Computed values

When one He atom in a-AlN (saddle point at one simulation cell's bottleneck, ring of 4 Al + 4 N, centred 1.69 Å from the closest atom of the pristine glass, closest contact He···Al 1.82 Å) is calculated with r²SCAN+rVV10 (remark: a learned potential made the glass), the QTAIM charge of He is -0.10 e, the maximum atomic displacement of the glass is 0.16 Å and the ΔE_strain of the amorphous host is 0.26 eV.